Simulation summary

Crystal; Space group; Functional; Heat of formation at 298 K from harmonic phonons [eV per atom]
L12 Al₃Sc; Pm3̄m; optB88-vdW//rev-vdW-DF2; -0.484